[r2SCAN+D3(BJ)] Te₂Se in R3m, sheet, number of layers: 1: mean nearest-neighbour distance = 2.886 Å, vertical height h between the lowest and highest atoms = 3.446 Å, lattice parameter along the a axis = 4.068 Å